Calculated properties

* a-In–Ga–Zn–O with cation ratio In:Ga:Zn = 3:2:1, random atom, pristine structure: LAK ΔSCF on r2SCAN geometries (remark: not checked against measurements; a learned potential made the glass) core-level O 1s binding-energy shift (relative to its element's mean in the defect-free film, mean over the 4 sites where it's bonded to 2 In, 1 Ga and 1 Zn) 0.22 eV, core-level O 1s binding-energy shift (relative to its element's mean in the defect-free film, mean over the 3 sites where it's bonded to 2 In and 1 Zn) -0.40 eV, core-level O 1s binding-energy shift (relative to its element's mean in the defect-free film, mean over the 7 sites where it's bonded to 3 In and 1 Ga) -0.01 eV, core-level O 1s binding-energy shift (relative to its element's mean in the defect-free film, mean over the 5 sites where it's bonded to 3 In and 1 Zn) -0.12 eV, core-level O 1s binding-energy shift (relative to its element's mean in the defect-free film, mean over the 5 sites where it's bonded to 4 In) -0.28 eV, core-level O 1s binding-energy shift (relative to its element's mean in the defect-free film, mean over the 3 sites where it's bonded to 1 In and 2 Ga) -0.41 eV
* α-cristobalite SiO2(101) surface with 4.9 single silanol groups per nm², band of the Si-O stretch of O bonded to Hf and Si (mixed with the Hf-O stretch of O bonded to Hf and Si; one mode per cell) at the reacting site before the step O-Hf(NEtMe)(OH)2* + H2O → O-Hf(OH)3* + HNEtMe (earlier: Hf(NEtMe)4 binds at O-H and loses NEtMe as HNEtMe, then H2O replaces the grafted group's NEtMe with OH, releasing HNEtMe (twice)), lateral cell size 1.6 nm²: rev-vdW-DF2 mean length of the stretching bonds 1.615 Å
* amorphous In-Zn mixed oxide with a molar In-to-Zn ratio of 5:1, O atom (neighbours In at 2.06 Å (which has 5 O), In at 2.10 Å (5 O), In at 2.15 Å (6 O)), melt-quench model no. 3, without defects, 1 eV smearing, energy calibration from the experimental ZnO peak position: r2SCAN with a full core hole (remark: such values missed their lab check; a learned potential made the glass) onset of the O K-edge absorption (where the cross-section reaches 0.25 Mb) 531.00 eV, centroid of the O K-edge absorption (over 528 to 548 eV) 538.18 eV, peak energy of the O K-edge absorption (1st of 3 peaks) 532.7 eV, peak energy of the O K-edge absorption (2nd of 3 peaks) 537.9 eV, peak energy of the O K-edge absorption (3rd of 3 peaks) 541.3 eV
* corundum (Al2O3), defect pair of N substituting for O and Ga substituting for Al, q = -1, point group C1: HSE06 at r2SCAN's lattice mean distance from N to 2 Al neighbours (for the defect's N) 1.850 Å
* a-In–Ga–Zn–O with cation ratio In:Ga:Zn = 10:1:1, O atom (bonded to 3 In and 1 Ga; 3.39 Å from the defect) at an O vacancy holding one H (charge -1; as H on metal; the missing O was bonded to 4 In; nearest metals In at 2.0 Å, In at 2.0 Å, In at 2.5 Å, In at 2.5 Å and Zn at 3.4 Å): DFT-r2SCAN (remark: such values missed their lab check; a learned potential made the glass; it may ionize in a larger cell; metals trap two of the electrons, and in HSE06 such forms are almost never as stable as charge +1) quadrupole coupling C_Q of ¹⁷O 1.88 MHz, field-gradient asymmetry η 0.84
* diamond-cubic Ge [Fd-3m], interstitial H, at the measured lattice, charge 0, spin 1/2, about D3d symmetry, nucleus: H with 2 Ge at 1.67 to 1.68 Å, part of the defect, 1.67 Å from the atom with the most spin: DFT-HSE06 (remark: this charge is never the stable one; probably depends on the cell's size) isotropic ¹H hyperfine coupling a -46.5 MHz, axial ¹H hyperfine coupling b (A∥ = a + 2b) 12.6 MHz, net spin on the atom (in its Voronoi cell) 0.080 electrons, net s spin on the atom (in its PAW sphere) -0.011 electrons, net p spin on the atom (in its PAW sphere) 0.007 electrons
* individual C atom on an uncovered ZrN(100) substrate: transition-state theory on rev-vdW-DF2 with r2SCAN+rVV10's prefactor (remark: the same calculation in r2SCAN+rVV10 missed its lab check on barriers; the program warned about an electronic state) rate per path of hopping in the easiest direction (25 °C) 1.9e-20 s⁻¹, rate per path of hopping in the easiest direction (100 °C) 6.6e-14 s⁻¹, rate per path of hopping in the easiest direction (250 °C) 1.9e-06 s⁻¹, rate per path of hopping in the easiest direction (400 °C) 0.027 s⁻¹
* clean (111) surface of platinum, C atom (in CH3; bonded to 3 H, and to Pt of the surface) of the adsorbed product of the step SiMe3* → SiMe2* + Me* (earlier: SiMe3(NMe2) dissociates at its bond to NMe2), adsorption density 0.94 nm⁻²: r2SCAN+rVV10 (remark: the program warned about the relaxation's electronic state; the product may have lower forms) bond length C-H 1.09 Å, bond length C-Pt (to the surface) 2.05 Å, height above the adsorbate-free surface's top heavy atom 2.3 Å
* a-In–Ga–Zn–O with cation ratio In:Ga:Zn = 5:1:3, In atom (with a share of the trapped electrons; neighbours O at 2.15, 2.16, 2.35 and 2.35 Å; nearest metal Zn at 2.96 Å; 1.63 Å from the defect) at an O vacancy with one H 3.8 Å away (charge -1; as H on metal; the missing O was bonded to 1 Ga and 2 Zn; the metals nearest to the vacant site are In at 1.6 Å, In at 1.8 Å, Zn at 1.9 Å, Zn at 3.5 Å and In at 3.6 Å): DFT-r2SCAN (remark: such values missed their lab check, which had only other elements; a learned potential made the glass; it may ionize in a larger cell; metals trap two of the electrons, and in HSE06 such forms are almost never as stable as charge +1) quadrupole coupling C_Q of ¹¹⁵In 155 MHz, field-gradient asymmetry η 0.39
* amorphous In-Ga mixed oxide with a molar In-to-Ga ratio of 1:5, Ga atom (bonded to 4 O at 1.84 to 1.92 Å), melt-quench model no. 5, without defects: LAK on r2SCAN geometries (remark: such values missed their lab check; a learned potential made the glass) quadrupole coupling C_Q of ⁷¹Ga 20.1 MHz
* MoS2, Mo recoil, 2H polytype (6 S neighbours), 150-atom box at 0 K on the r2SCAN+rVV10 lattice, knock-on aimed ~3° off one bond and away from its partner, 42° from head-on at a bonded neighbour, 47° from the c axis, clearing the S atom 3.8 Å ahead by 1.3 Å, single 27.1 eV knock-on run: HSE06 on r2SCAN geometries (remark: not checked against measurements) potential energy over the perfect crystal's (at the trajectory's highest frame) 21.53 eV
* amorphous In-Ga-Zn oxide (In:Ga:Zn = 1:1:4), O atom (bonded to 1 Ga and 2 Zn; to 1 Ga and 3 Zn without the defect; 2.65 Å from the defect) at an O vacancy with one H 3.8 Å away (charge -1; as H on metal; the missing O was bonded to 1 In, 1 Ga and 2 Zn; the metals nearest to the vacant site are Zn at 1.6 Å, In at 1.6 Å, Zn at 2.1 Å, Zn at 2.4 Å and Ga at 2.9 Å): LAK on r2SCAN geometries (remark: such values missed their lab check; a learned potential made the glass; it may ionize in a larger cell; metals trap two of the electrons, and in HSE06 such forms are almost never as stable as charge +1) quadrupole coupling C_Q of ¹⁷O -2.71 MHz
* O vacancy near the interface of SiO2 on the (0001) and (000-1) faces of 4H-SiC, 5.6 Å into the amorphous SiO2 from interface 2, the C face, (000-1), of 4H-SiC against SiO2, total charge 0, reaction: Si-Si + H2 → Si-H + H-Si: HSE06 + transition-state theory with a kT/h prefactor (remark: one path at one site in one model; not checked against measurements) log10 of the zero-point-corrected forward rate per second (at 125 °C) -19.4, log10 of the zero-point-corrected forward rate per second (at 400 °C) -5.9, log10 of the zero-point-corrected reverse rate per second (at 125 °C) -23.2, log10 of the zero-point-corrected reverse rate per second (at 400 °C) -8.2
* Co substituting for Si at the coincidence interface of tetragonal WSi2(110) with Ti-terminated TiN(111), most stable site, one solute atom per 0.71 nm², matched at 4:9 surface cells, rotated by 0.2°, TiN strained by 1.2% and 0.4%: DFT-r2SCAN (remark: an idealized interface, with no sites tried inside the TiN; may not be fully relaxed) shortest Co-Si distance from the solute 2.46 Å, shortest Co-Ti distance from the solute 2.56 Å, shortest Co-W distance from the solute 2.66 Å, shortest Co-N distance from the solute 3.34 Å, Bader charge of the Co solute -0.37 e, Hirshfeld magnetic moment of the Co solute 1.63 μB
* Co [P6_3/mmc], bound vacancy–carbon pair, FM, C with 5 Co neighbors, vacancy formation energy included, C chemical potential from diamond: RPBE (remark: not checked against measurements) solution energy (without zero-point energy) 2.29 eV
* cubic In2O3, Ni interstitial, defect charge of +4: DFT-HSE06 on-site force constant of Ni (softest direction) 34.2 eV/Å², on-site force constant of Ni (intermediate direction) 36.8 eV/Å², on-site force constant of Ni (stiffest direction) 36.8 eV/Å²
* Si vacancy with added 3 H near the interface of pseudomorphic Si0.5Ge0.5 on Si(001), 3.4 angstroms inside the silicon from interface 1: DFT-HSE06 (remark: one site in one model) net spin moment (charge state -1) 0.00 μB
* the aqueous cleavage of the Si-N bond of Si(NHSiH3)2(NH2)-NH2 (a cluster model of silicon nitride) by water (helped by H3PO4), 3 further explicit waters, etchant at 1 mol/L, associative path: PBE0-D3(BJ)/SMD//B3LYP-D4 (remark: this method missed its lab check; another of the molecules may react from a side branch more easily; ωB97M-V's Si-N barriers are far below those from measured etch rates) Gibbs energy barrier at 25 °C (largest rise from the reactants or any minimum reached first) 51.2 kJ/mol, log10 of the Eyring rate per bond in s⁻¹ (25 °C, 1 mol/L of etchant) 3.8
* Si-terminated NbSi2(10-12) slab with Ir substituted at one Si site 0.4 Å below the surface: BEEF-vdW on rescaled rev-vdW-DF2 geometries (remark: the same calculation in rev-vdW-DF2 missed its lab check on pure metals) substitution energy (Ir taken from solid Ir, Si returned to solid Si) 0.91 eV, segregation energy (from the like site 4.1 Å deep, negative if this site is favored) -0.56 eV
* amorphous Ga-Zn mixed oxide with a molar Ga-to-Zn ratio of 1:1, Ga atom (bonded to 5 O at 1.86 to 2.08 Å), melt-quench model no. 4, without defects: LAK on r2SCAN geometries (remark: such values missed their lab check; a learned potential made the glass) quadrupole coupling C_Q of ⁷¹Ga 7.0 MHz
* rutile (TiO2), Pt substituting for Ti, net spin moment: 0 μB for charge 0, 1 μB for charge -1: DFT-r2SCAN (remark: depends on the cell's size; from an extrapolated curve; such barriers missed their lab check, and real ones can be far lower) classical capture barrier from the configuration-coordinate curves (electron capture at charge 0) 0.02 eV, Marcus capture barrier (electron capture at charge 0) 0.03 eV
* reaction CN* → C* + N* on Si-terminated HfSi(210) (axes b < c < a): optB88-vdW//rev-vdW-DF2 (remark: the same calculation in rev-vdW-DF2 missed its lab check; the surface itself rearranges) activation barrier from the adsorbed reactant 0.69 eV
* SnCu3 [Pmmn], D0a, b < c < a, uniaxial tension along [001], other stresses relaxed: DFT-r2SCAN transverse strain (perpendicular to the load and to [100], at 1% tensile strain) -0.4 %, transverse strain (perpendicular to the load and to [100], at 2.5% tensile strain) -1.0 %, transverse strain (perpendicular to the load and to [100], at 5% tensile strain) -1.9 %, transverse strain (perpendicular to the load and to [100], at 7.5% tensile strain) -2.7 %, transverse strain (perpendicular to the load and to [100], at 10% tensile strain) -3.4 %, transverse strain (perpendicular to the load and to [100], at 12.5% tensile strain) -4.2 %
* amorphous In-Zn mixed oxide with a molar In-to-Zn ratio of 1:5, O atom (neighbours Zn at 1.88 Å (which has 4 O), Zn at 1.99 Å (5 O), Zn at 2.03 Å (5 O), Zn at 2.13 Å (5 O)), melt-quench model no. 4, without defects: r2SCAN ΔSCF (remark: not checked against measurements; a learned potential made the glass) core-level O 1s binding-energy shift (relative to its element's mean in the defect-free film) -0.52 eV
* zinc-blende AlAs [F-43m], Zn migration by the interstitial mechanism, path: the lowest for long-range travel, charge +2: DFT-HSE06 (remark: not checked against measurements) lowest principal value of the saddle's elastic dipole less the ground state's orientation average (positive if it expands the crystal) -0.7 eV, middle principal value of the saddle's elastic dipole less the ground state's orientation average (positive if it expands the crystal) 0.8 eV, highest principal value of the saddle's elastic dipole less the ground state's orientation average (positive if it expands the crystal) 0.8 eV
* otherwise hydrogen-covered (0001) face of 4H-SiC with bilayer steps, reaction CH3Cl(g) → CH3* + Cl* (dissociative adsorption) at two neighbouring atoms of a step's edge (bare C and bare C), 2.62 nm² slab cell: HSE06-D3(BJ)//r2SCAN+rVV10 (remark: not checked against measurements) adsorption energy before reaction (negative if bound) -0.32 eV, reaction energy (from the separated reactants to the product) -2.99 eV
* SiHCl3* → SiCl3* + H* step on Si-terminated Mo3Si(110) at a PF3 precoverage of 3.7 nm⁻², simulation cell of 1.35 nm² in the surface plane: r2SCAN+rVV10//rev-vdW-DF2 (remark: the same calculation in rev-vdW-DF2 missed its lab check on clean surfaces' barriers; it binds differently on the clean surface; the clean surface's value is doubtful) energy of the transition state less that on the clean surface, both relative to the gas 0.37 eV
* a-In–Ga–Zn–O with cation ratio In:Ga:Zn = 2:3:1, Ga atom (neighbours O at 1.81, 1.83 and 1.88 Å; H at 1.56 Å; nearest metal Ga at 2.78 Å; 1.56 Å from the defect) at interstitial H (charge -1; as H on metal; nearest metals Ga at 1.6 Å, Ga at 2.3 Å, Ga at 2.5 Å, Ga at 2.7 Å and Ga at 3.0 Å): LAK ΔSCF on r2SCAN geometries (remark: not checked against measurements; a learned potential made the glass; usually not the lowest form at this charge; without the cell's charged background, about 0.2 eV higher per unit of positive charge) core-level Ga 2p binding-energy shift (relative to its element's mean in the defect-free film) -0.48 eV
* gaseous butane, C atom (bonded to 3 H and C; one of 2 alike), free molecule: CCSD(T) with a fixed core hole on r2SCAN+rVV10 geometries core-level C 1s binding-energy shift (relative to C bonded to 4 H in gaseous CH4) -0.35 eV
* diamond cubic Si [Fd-3m], In on Si's site next to Zn on Si's site, net spin 1 μB at charge 0 and 0 μB at charge -1: DD-r2SCAN (remark: depends on the cell's size; such values missed their lab check) relaxation energy (charge 0, from the geometry of charge -1) 0.02 eV, Huang Rhys factor (charge 0, from the geometry of charge -1) 1.2, effective phonon energy (charge 0, along the 0/-1 configuration coordinate) 21 meV, relaxation energy (charge -1, from the geometry of charge 0) 0.04 eV, Huang Rhys factor (charge -1, from the geometry of charge 0) 1.5, effective phonon energy (charge -1, along the 0/-1 configuration coordinate) 26 meV
* wurtzite ZnO with Li on 4.17% of the cation sites and compensating vacancies on 2.08% of the O sites, zero pressure, one Zn46Li2O47 SQS, single-domain state: DFT (LDA) (remark: not checked against measurements) elastic constant C11 203 GPa, elastic constant C12 127 GPa, elastic constant C13 112 GPa, elastic constant C33 215 GPa, elastic constant C44 35 GPa
* gaseous MoCpMe2, name: (cyclopentadienyl)dimethylmolybdenum: binary-encounter-Bethe (BEB) theory on G0W0 levels//ωB97X-D3(BJ) (remark: not checked against measurements; a ground state's spin is unsure) total electron-impact ionization cross section at 8 eV 0.112 Å², total electron-impact ionization cross section at 10 eV 1.06 Å², total electron-impact ionization cross section at 12 eV 2.71 Å², total electron-impact ionization cross section at 15 eV 5.91 Å², total electron-impact ionization cross section at 20 eV 11.5 Å², total electron-impact ionization cross section at 30 eV 19.2 Å²